Simulation summary

## NbCr2InB4 [Pmmm], on the lattice of VCr2InB4
vdW-DF2 results
density of states within about 0.2 eV of the Fermi level: 0.462 states/eV per atom

## MgCaSb [I4/mmm, tetragonal], -1% uniaxial strain along [001]
optB88-vdW results
density of states within about 0.2 eV of the Fermi level: 0.228 states/eV per atom

## AgRu<sub>4</sub>Ir [P3m1, trigonal]
optB86b-vdW results
density of states within about 0.2 eV of the Fermi level: 0.906 states/eV per atom

## CuAgCl<sub>6</sub> [R-3, rhombohedral], at 3 GPa
r2SCAN results
density of states within about 0.2 eV of the Fermi level: 0.814 states/eV per atom

## Sn<sub>2</sub>Pd<sub>2</sub>Y [I4/mmm, tetragonal]
r2SCAN results
density of states within about 0.2 eV of the Fermi level: 0.485 states/eV per atom

## HfNi2Si2 [I4/mmm], +1% uniaxial strain along [110]
r2SCAN results
density of states within about 0.2 eV of the Fermi level: 0.478 states/eV per atom
energy relative to the unstrained cell: 0.685 meV/atom
uniaxial stress, positive in tension: 1.917 GPa

## LaPtAu2 [C2/c], at 3 GPa
r2SCAN results
density of states within about 0.2 eV of the Fermi level: 0.370 states/eV per atom

## Ga<sub>2</sub>MnNiZn<sub>4</sub> [P4/mmm, tetragonal]
HSE06 results
remark: not the ground state
density of states within about 0.2 eV of the Fermi level: 0.286 states/eV per atom
spin polarisation near the Fermi level: -26.66 %
largest spin moment on one atom: 4.295 μB

## Ru4Ni5 [I4/m]
PBEsol results
density of states within about 0.2 eV of the Fermi level: 1.595 states/eV per atom
spin polarisation near the Fermi level: -19.88 %
largest spin moment on one atom: 0.468 μB

## Pb<sub>3</sub>SeTe<sub>2</sub> [Cmmm, orthorhombic]
r2SCAN results
density of states within about 0.2 eV of the Fermi level: 0.415 states/eV per atom

## Al<sub>5</sub>CuNi<sub>2</sub> [Imm2, orthorhombic]
LDA results
density of states within about 0.2 eV of the Fermi level: 0.385 states/eV per atom

## NbPt2Se4Te2 [Cm], +0.5% uniaxial strain along [010]
r²SCAN+rVV10 results
density of states within about 0.2 eV of the Fermi level: 0.466 states/eV per atom
energy relative to the unstrained cell: 0.182 meV/atom
uniaxial stress, positive in tension: 0.486 GPa

## BiSnCoSb [Pm, monoclinic]
LDA results
density of states within about 0.2 eV of the Fermi level: 1.012 states/eV per atom
spin polarisation near the Fermi level: -24.67 %
largest spin moment on one atom: 0.795 μB

## Ni<sub>3</sub>Mo [P6<sub>3</sub>/mmc, hexagonal]
GAM results
density of states within about 0.2 eV of the Fermi level: 1.250 states/eV per atom
energy relative to the Pmmn structure: 57.54 meV/atom

## Al<sub>4</sub>Cu<sub>2</sub>Pt [C2/m, monoclinic], on the lattice of CoCu2Al4
PBEsol results
density of states within about 0.2 eV of the Fermi level: 0.375 states/eV per atom

## NiMn<sub>5</sub> [P-62m, hexagonal]
TPSS results
density of states within about 0.2 eV of the Fermi level: 1.301 states/eV per atom

## AlPtCoNb [F-43m, cubic]
r2SCAN results
density of states within about 0.2 eV of the Fermi level: 0.693 states/eV per atom
mean Fermi velocity: 3.374 10⁵ m/s
spin polarisation near the Fermi level: -29.36 %
largest spin moment on one atom: 1.733 μB

## Sr5Pd [P4/mmm]
r²SCAN+D3(BJ)-ATM results
density of states within about 0.2 eV of the Fermi level: 0.873 states/eV per atom

## Ni<sub>7</sub>Zr [P-6m2, hexagonal]
SCAN+rVV10 results
density of states within about 0.2 eV of the Fermi level: 1.193 states/eV per atom
spin polarisation near the Fermi level: -69.05 %
largest spin moment on one atom: 0.696 μB

## MnCrF<sub>6</sub> [R-3, rhombohedral], on the lattice of CrNiF6
PBEsol results
density of states within about 0.2 eV of the Fermi level: 0.524 states/eV per atom
spin polarisation near the Fermi level: 82.57 %
largest spin moment on one atom: 3.280 μB

## Ni3In2Te2 [C2/m], +1% biaxial strain in the (100) plane
PBEsol results
density of states within about 0.2 eV of the Fermi level: 0.495 states/eV per atom
energy relative to the unstrained cell: 1.337 meV/atom
mean in-plane stress, positive in tension: 1.164 GPa

## Ba2Pd3O5 [Cmmm], at 10 GPa
PBEsol results
density of states within about 0.2 eV of the Fermi level: 0.554 states/eV per atom

## W<sub>3</sub>HfC<sub>2</sub>N<sub>2</sub> [R-3m, rhombohedral], on the lattice of HfTi3C2N2
HISS results
density of states within about 0.2 eV of the Fermi level: 0.406 states/eV per atom

## Co<sub>2</sub>CaBaSi<sub>2</sub> [P4mm, tetragonal]
PBEsol results
density of states within about 0.2 eV of the Fermi level: 0.585 states/eV per atom

## Au<sub>3</sub>AgNb<sub>6</sub> [Amm2, orthorhombic]
HSEsol+SOC results
density of states within about 0.2 eV of the Fermi level: 0.510 states/eV per atom

## Cd<sub>2</sub>Hg<sub>2</sub>S<sub>3</sub>Te [P4mm, tetragonal]
HSE06 results
density of states within about 0.2 eV of the Fermi level: 0.105 states/eV per atom

## NiRuCo<sub>6</sub> [Pmm2, orthorhombic]
MGGAC results
density of states within about 0.2 eV of the Fermi level: 0.824 states/eV per atom
spin polarisation near the Fermi level: -53.42 %
largest spin moment on one atom: 1.964 μB

## Ta4IrRhCo2 [Amm2], on the lattice of Zr4IrRhCo2
PBEsol results
density of states within about 0.2 eV of the Fermi level: 0.977 states/eV per atom
spin polarisation near the Fermi level: -2.78 %
largest spin moment on one atom: 1.226 μB

## NiCu<sub>4</sub>Pt<sub>2</sub>Rh [I4/mmm, tetragonal], -1.5% biaxial strain in the (001) plane, other dimensions held
HSE06 results
density of states within about 0.2 eV of the Fermi level: 0.591 states/eV per atom
energy relative to the unstrained cell: 7.772 meV/atom
mean in-plane stress, positive in tension: -6.715 GPa

## RuNiIr<sub>6</sub> [Cmmm, orthorhombic], +1.2% biaxial strain in the (001) plane
PBEsol results
remark: doubtful: the average over energy may be far from the value at the Fermi level itself, and can even change the other way
density of states within about 0.2 eV of the Fermi level: 1.119 states/eV per atom

## NiCu2 [Cmmm]
SCAN+rVV10 results
density of states within about 0.2 eV of the Fermi level: 0.656 states/eV per atom

## Ba2Fe2OSe2Cl2 [I4/mmm]
r2SCAN results
density of states within about 0.2 eV of the Fermi level: 0.278 states/eV per atom
spin polarisation near the Fermi level: -97.18 %
shear modulus (Hill average): 20.83 GPa
Young's modulus (Hill average): 55.82 GPa
elastic constant C11: 84.08 GPa
elastic constant C12: 76.87 GPa